Calculations on the reaction of the F⁻ anion with the silicon nitride model compound Si(NH2)2F-NHSiH3 to break the Si–N bond under aqueous conditions (3 further explicit waters, etchant at 1 mol/L, associative path) with DLPNO-CCSD(T)/CBS//B3LYP-D4 plus ωB97M-V/SMD solvation (remark: this method missed its lab check; the change with temperature is unreliable; ωB97M-V's Si-N barriers are far below those from measured etch rates) yield a log10 of the Eyring rate per bond in s⁻¹ (80 °C, 1 mol/L of etchant) of -0.5.
Calculations on the wet-etch step in which aqueous HF2⁻ breaks the W-O bond of the WO3 cluster model WO2(OH)-OWO2OH (3 further explicit waters, etchant at 1 mol/L, a path on which the metal first binds the new group) with LC-ωPBE-D3(BJ)/SMD//B3LYP-D4 (remark: this method missed its lab check; the change with temperature is unreliable; rough, as its top isn't a saddle; the metal has fewer neighbors than in many solids, so may react far more easily than its film; the metal may hold too few waters; ωB97M-V's barriers on metals are below measured ones; forms with a further bridge, which can be much lower, were left out) yield a log10 of the Eyring rate per bond in s⁻¹ (80 °C, 1 mol/L of etchant) of 7.3.
With ωB97M-V/C-PCM//B3LYP-D4, we obtain for the aqueous cleavage of the Ge-Si bond of GeH2(SiH3)-SiH3 (a cluster model of SiGe) by H2F3⁻ (3 further explicit waters, etchant at 1 mol/L, direct path with no adduct) (remark: this method missed its lab check; the change with temperature is unreliable; ωB97M-V's barriers for Ge and SiGe are far above those from measured etch rates) a log10 of the Eyring rate per bond in s⁻¹ (80 °C, 1 mol/L of etchant) of -15.2.
Calculations on the attack of HF(aq) that breaks the Si–N bond of Si(NHSiH3)(NH2)2-NH2 (a cluster representing silicon nitride) (3 further explicit waters, etchant at 1 mol/L, associative path) with ωB97M-V/C-PCM//B3LYP-D4 (remark: this method missed its lab check; the change with temperature is unreliable; ωB97M-V's Si-N barriers are far below those from measured etch rates) yield a log10 of the Eyring rate per bond in s⁻¹ (80 °C, 1 mol/L of etchant) of 8.2.
Calculations on the aqueous cleavage of the Ge-S bond of Ge(OH)3-SGeH3 (a cluster model of sulfur-passivated germanium) by HF2⁻ (3 further explicit waters, etchant at 1 mol/L, associative path) with LC-ωPBE-D3(BJ)/SMD//B3LYP-D4 (remark: this method missed its lab check; the change with temperature is unreliable) yield a log10 of the Eyring rate per bond in s⁻¹ (80 °C, 1 mol/L of etchant) of 0.8.
Calculations on the aqueous oxidation of the Si-Si bond of SiH2(OH)-SiH2PH2 (a cluster model of phosphorus-doped silicon) by H2O2 (3 further explicit waters, etchant at 1 mol/L, multistep oxidation) with r2SCAN-D4/SMD//B3LYP-D4 (remark: this method missed its lab check; the change with temperature is unreliable) yield a log10 of the Eyring rate per bond in s⁻¹ (80 °C, 1 mol/L of etchant) of 1.2.
With PBE0-D3(BJ)/SMD//B3LYP-D4, we obtain for the joint attack of HF and H3O⁺ on Si(OH)3-OZr(OH)3 (a cluster representing zirconium silicate) that breaks the Si–O bond in water (3 further explicit waters, etchant at 1 mol/L, its parts already together, associative path) (remark: this method missed its lab check; the change with temperature is unreliable; the metal has fewer neighbors than in many solids, so may react far more easily than its film; the metal may hold too few waters; forms with a further bridge, which can be much lower, were left out) a log10 of the Eyring rate per bond in s⁻¹ (80 °C, 1 mol/L of preassociated etchant) of 5.4.
Calculations on the aqueous cleavage of the Si-O bond of Si(OH)3-OH by HF with HCl (3 further explicit waters, etchant at 1 mol/L, its parts already together, associative path) with r2SCAN-D4/SMD//B3LYP-D4 (remark: this method missed its lab check; the change with temperature is unreliable) yield a log10 of the Eyring rate per bond in s⁻¹ (80 °C, 1 mol/L of preassociated etchant) of 3.5.
Calculations on the aqueous oxidation of the Si-Si bond of SiHF2-SiH3 (a cluster model of silicon) by peracetic acid (3 further explicit waters, etchant at 1 mol/L, multistep oxidation) with LC-ωPBE-D3(BJ)/SMD//B3LYP-D4 (remark: this method missed its lab check; the change with temperature is unreliable) yield a log10 of the Eyring rate per bond in s⁻¹ (80 °C, 1 mol/L of etchant) of 0.3.
Calculations on the aqueous wet-etch step in which two HF together break the Si-O bond of the SiO2 model Si(OSiH3)2(OH)-OSiH3 (3 further explicit waters, etchant at 1 mol/L, its parts already together, associative path) with ωB97M-V/C-PCM//B3LYP-D4 (remark: this method missed its lab check; the change with temperature is unreliable) yield a log10 of the Eyring rate per bond in s⁻¹ (80 °C, 1 mol/L of preassociated etchant) of 0.4.
With ωB97M-V/C-PCM//B3LYP-D4, we obtain for water-induced rupture of the Ge–Ge bond in the model germanium cluster GeH2(GeH3)-GeH3 with the aid of NH3 in aqueous medium (3 further explicit waters, etchant at 1 mol/L, direct path with no adduct) (remark: this method missed its lab check; the change with temperature is unreliable; ωB97M-V's barriers for Ge and SiGe are far above those from measured etch rates) a log10 of the Eyring rate per bond in s⁻¹ (80 °C, 1 mol/L of etchant) of -10.6.
Calculations on the aqueous cleavage of the Ge-Ge bond of GeH3-GeH3 (a cluster model of germanium) by HF2⁻ (3 further explicit waters, etchant at 1 mol/L, direct path with no adduct) with LC-ωPBE-D3(BJ)/SMD//B3LYP-D4 (remark: this method missed its lab check; the change with temperature is unreliable; rough, as its top isn't a saddle; ωB97M-V's barriers for Ge and SiGe are far above those from measured etch rates) yield a log10 of the Eyring rate per bond in s⁻¹ (80 °C, 1 mol/L of etchant) of -13.0.
With r2SCAN-D4/SMD//B3LYP-D4, we obtain for aqueous acid attack by H3O⁺ on cluster-modeled SiO2 (Si(OH)2F-OSiH3) with hydrolytic Si-O bond rupture (2 further explicit waters, etchant at 1 mol/L, associative path) (remark: this method missed its lab check; the change with temperature is unreliable; probably too high, as the hydronium must stay beside the bond) a log10 of the Eyring rate per bond in s⁻¹ (80 °C, 1 mol/L of etchant) of -0.1 and a log10 of the Eyring rate per bond in s⁻¹ (160 °C, 1 mol/L of etchant) of 0.7.
With r2SCAN-D4/SMD//B3LYP-D4, we obtain for the wet-etch step in which aqueous OH⁻ breaks the Ga-As bond of the GaAs cluster model GaCl2(H2O)-AsH2 (3 further explicit waters, etchant at 1 mol/L, hydrolysis) (remark: this method missed its lab check; the change with temperature is unreliable; the metal has fewer neighbors than in many solids, so may react far more easily than its film; the metal may hold too few waters; ωB97M-V's barriers on metals are below measured ones) a log10 of the Eyring rate per bond in s⁻¹ (80 °C, 1 mol/L of etchant) of -2.4.
With PBE0-D3(BJ)/SMD//B3LYP-D4, we obtain for H3PO4 attack on a Ga(OH)2(H2O)-NHGa(OH)2(H2O) cluster representing GaN with Ga–N bond rupture in aqueous medium (3 further explicit waters, etchant at 1 mol/L, a path on which the metal first binds the new group) (remark: this method missed its lab check; the change with temperature is unreliable; the metal has fewer neighbors than in many solids, so may react far more easily than its film; the metal may hold too few waters; ωB97M-V's barriers on metals are below measured ones; forms with a further bridge, which can be much lower, were left out) a log10 of the Eyring rate per bond in s⁻¹ (80 °C, 1 mol/L of etchant) of 3.1 and a log10 of the Eyring rate per bond in s⁻¹ (160 °C, 1 mol/L of etchant) of 5.0.
Calculations on rupture of the silicon–oxygen bond of the low-k organosilicate model compound Si(CH3)(OH)2-OSiH3 by the F⁻ anion in an aqueous medium (3 further explicit waters, etchant at 1 mol/L, associative path) with r2SCAN-D4/SMD//B3LYP-D4 (remark: this method missed its lab check; the change with temperature is unreliable) yield a log10 of the Eyring rate per bond in s⁻¹ (80 °C, 1 mol/L of etchant) of 2.7.
With r2SCAN-D4/SMD//B3LYP-D4, we obtain for the aqueous cleavage of the Si-N bond of Si(NHSiH3)3-NH2 (a cluster model of silicon nitride) by water (helped by NH4⁺) (3 further explicit waters, etchant at 1 mol/L, associative path) (remark: this method missed its lab check; the change with temperature is unreliable; the vibrations don't confirm a saddle; ωB97M-V's Si-N barriers are far below those from measured etch rates) a log10 of the Eyring rate per bond in s⁻¹ (80 °C, 1 mol/L of etchant) of 3.0.
Calculations on Si-O bond breaking by H3PO4 (aqueous, SiO_xN_y cluster model Si(NH2)2(OH)-OSiH3) (3 further explicit waters, etchant at 1 mol/L, associative path) with ωB97M-V/C-PCM//B3LYP-D4 (remark: this method missed its lab check; the change with temperature is unreliable; probably overstates the barrier, as another protonated group would leave first; a lower path may exist) yield a log10 of the Eyring rate per bond in s⁻¹ (80 °C, 1 mol/L of etchant) of 2.6 and a log10 of the Eyring rate per bond in s⁻¹ (160 °C, 1 mol/L of etchant) of 4.5.
With ωB97M-V/C-PCM//B3LYP-D4, we obtain for aqueous-phase acidic hydrolysis of the silicon–nitrogen bond by H3O⁺ in silicon nitride modeled as the Si(NHSiH3)(NH2)2-NHSiH3 cluster (3 further explicit waters, etchant at 1 mol/L, associative path) (remark: this method missed its lab check; the change with temperature is unreliable; probably overstates the barrier, as another protonated group would leave first; ωB97M-V's Si-N barriers are far below those from measured etch rates) a log10 of the Eyring rate per bond in s⁻¹ (80 °C, 1 mol/L of etchant) of 2.8 and a log10 of the Eyring rate per bond in s⁻¹ (160 °C, 1 mol/L of etchant) of 4.4.
With LC-ωPBE-D3(BJ)/SMD//B3LYP-D4, we obtain for H3PO4 attack on a Ga(OH)2(H2O)-AsH2 cluster representing GaAs with Ga–As bond rupture in aqueous medium (6 further explicit waters, etchant at 1 mol/L, a path on which the metal first binds the new group) (remark: this method missed its lab check; the change with temperature is unreliable; the metal has fewer neighbors than in many solids, so may react far more easily than its film; the metal may hold too few waters; ωB97M-V's barriers on metals are below measured ones) a log10 of the Eyring rate per bond in s⁻¹ (80 °C, 1 mol/L of etchant) of 2.7 and a log10 of the Eyring rate per bond in s⁻¹ (160 °C, 1 mol/L of etchant) of 4.5.
With DLPNO-CCSD(T)/CBS//B3LYP-D4 plus ωB97M-V/SMD solvation, we obtain for the oxidation of the Ge–Si bond in the SiGe cluster model GeH2(SiH3)-SiH3 by HO2⁻ in water (2 further explicit waters, etchant at 1 mol/L, multistep oxidation) (remark: this method missed its lab check; the change with temperature is unreliable; ωB97M-V's barriers for Ge and SiGe are far above those from measured etch rates) a log10 of the Eyring rate per bond in s⁻¹ (80 °C, 1 mol/L of etchant) of 5.6.
With ωB97M-V/C-PCM//B3LYP-D4, we obtain for the aqueous oxidation of the Si-Si bond of SiH3-SiH3 (a cluster model of silicon) by H2O2 with HCl (3 further explicit waters, etchant at 1 mol/L, its parts already together, one-step oxidation) (remark: this method missed its lab check; the change with temperature is unreliable) a log10 of the Eyring rate per bond in s⁻¹ (80 °C, 1 mol/L of preassociated etchant) of -9.3.
Calculations on the Ge-H cleavage reaction between the HF2⁻ anion and SiGe in aqueous media (cluster model: GeH(SiH3)2-H) (3 further explicit waters, etchant at 1 mol/L, direct path with no adduct) with r2SCAN-D4/SMD//B3LYP-D4 (remark: this method missed its lab check; the change with temperature is unreliable; ωB97M-V's barriers for Ge and SiGe are far above those from measured etch rates) yield a log10 of the Eyring rate per bond in s⁻¹ (80 °C, 1 mol/L of etchant) of -6.7.
With ωB97M-V/C-PCM//B3LYP-D4, we obtain for the Ge-Ge bond-breaking attack of HF2⁻(aq) on the Ge(OH)3-GeH3 cluster model of germanium (3 further explicit waters, etchant at 1 mol/L, associative path) (remark: this method missed its lab check; the change with temperature is unreliable; ωB97M-V's barriers for Ge and SiGe are far above those from measured etch rates) a log10 of the Eyring rate per bond in s⁻¹ (80 °C, 1 mol/L of etchant) of -7.4.
Calculations on aqueous acid attack by H3O⁺ on cluster-modeled MoO3 (MoO2(OH)-OMoO2OH) with hydrolytic Mo-O bond rupture (3 further explicit waters, etchant at 1 mol/L, hydrolysis) with PBE0-D3(BJ)/SMD//B3LYP-D4 (remark: this method missed its lab check; the change with temperature is unreliable; rough, as its top isn't a saddle; probably too high, as the hydronium must stay beside the bond; the metal has fewer neighbors than in many solids, so may react far more easily than its film; the metal may hold too few waters; ωB97M-V's barriers on metals are below measured ones; forms with a further bridge, which can be much lower, were left out) yield a log10 of the Eyring rate per bond in s⁻¹ (80 °C, 1 mol/L of etchant) of 3.8 and a log10 of the Eyring rate per bond in s⁻¹ (160 °C, 1 mol/L of etchant) of 3.4.
With LC-ωPBE-D3(BJ)/SMD//B3LYP-D4, we obtain for the aqueous cleavage of the Si-H bond of SiH(GeH3)2-H (a cluster model of SiGe) by HF (3 further explicit waters, etchant at 1 mol/L, associative path) (remark: this method missed its lab check; the change with temperature is unreliable) a log10 of the Eyring rate per bond in s⁻¹ (80 °C, 1 mol/L of etchant) of -1.5.
With ωB97M-V/C-PCM//B3LYP-D4, we obtain for the cleavage of the Si–O bond by aqueous F⁻ in the Si(OSiH3)(OH)F-OSiH3 cluster model of SiO2 (3 further explicit waters, etchant at 1 mol/L, associative path) (remark: this method missed its lab check; the change with temperature is unreliable) a log10 of the Eyring rate per bond in s⁻¹ (80 °C, 1 mol/L of etchant) of 1.8.
With r2SCAN-D4/SMD//B3LYP-D4, we obtain for Zn–O scission by OH⁻(aq) in a cluster model of In, Ga, Zn or Sn oxide such as IGZO or ITO (Zn(OH)(H2O)2–OIn(OH)2(H2O)) (3 further explicit waters, etchant at 1 mol/L, hydrolysis) (remark: this method missed its lab check; the change with temperature is unreliable; the metal has fewer neighbors than in many solids, so may react far more easily than its film; the metal may hold too few waters; ωB97M-V's barriers on metals are below measured ones; forms with a further bridge, which can be much lower, were left out) a log10 of the Eyring rate per bond in s⁻¹ (80 °C, 1 mol/L of etchant) of 5.3.
Calculations on HF attack on a SiH2(GeH3)-GeH3 cluster representing SiGe with Si–Ge bond rupture in aqueous medium (3 further explicit waters, etchant at 1 mol/L, associative path) with ωB97M-V/C-PCM//B3LYP-D4 (remark: this method missed its lab check; the change with temperature is unreliable; ωB97M-V's barriers for Ge and SiGe are far above those from measured etch rates) yield a log10 of the Eyring rate per bond in s⁻¹ (80 °C, 1 mol/L of etchant) of -4.4.
With LC-ωPBE-D3(BJ)/SMD//B3LYP-D4, we obtain for the aqueous cleavage of the Sn-O bond of Sn(CH3)(OH)2-OSn(OH)2CH3 (a cluster model of a tin-oxo resist) by H2O2 (keeping its O-O bond) (3 further explicit waters, etchant at 1 mol/L, a path on which the metal first binds the new group) (remark: this method missed its lab check; the change with temperature is unreliable; the metal has fewer neighbors than in many solids, so may react far more easily than its film; the metal may hold too few waters; ωB97M-V's barriers on metals are below measured ones; forms with a further bridge, which can be much lower, were left out) a log10 of the Eyring rate per bond in s⁻¹ (80 °C, 1 mol/L of etchant) of 8.1.
Calculations on the aqueous cleavage of the Ge-O bond of Ge(OH)3-OGe(OH)3 (a cluster model of GeO2) by H2O2 (keeping its O-O bond) (3 further explicit waters, etchant at 1 mol/L, associative path) with ωB97M-V/C-PCM//B3LYP-D4 (remark: this method missed its lab check; the change with temperature is unreliable) yield a log10 of the Eyring rate per bond in s⁻¹ (80 °C, 1 mol/L of etchant) of 3.8.
Calculations on the aqueous cleavage of the Zn-O bond of Zn(OH)(H2O)2-OSn(OH)3 (a cluster model of an oxide of In, Ga, Zn or Sn, such as IGZO or ITO) by acid hydrolysis with H3O⁺ (3 further explicit waters, etchant at 1 mol/L, hydrolysis) with ωB97M-V/C-PCM//B3LYP-D4 (remark: this method missed its lab check; the change with temperature is unreliable; a structure keeps a stray imaginary mode; the metal has fewer neighbors than in many solids, so may react far more easily than its film; the metal may hold too few waters; ωB97M-V's barriers on metals are below measured ones; forms with a further bridge, which can be much lower, were left out) yield a log10 of the Eyring rate per bond in s⁻¹ (80 °C, 1 mol/L of etchant) of 6.3 and a log10 of the Eyring rate per bond in s⁻¹ (160 °C, 1 mol/L of etchant) of 7.1.